r2SCAN+rVV10 on r2SCAN geometries run on Al in Fm3̄m, (111) cleavage through a layer of substitutional Ca on Al sites, Ca areal density 3.63 nm⁻², i.e. 1 per 4 in-plane primitive cells, uncharged cell, interlayer spacing 2.30 Å at the cut (remark: the same calculation in r2SCAN missed its lab check) finished: segregation energy per Ca atom from the bulk to the relaxed fracture surface (negative for an embrittler) = -1.27 eV, relative change in relaxed work of separation with respect to the pure crystal = -33.4 %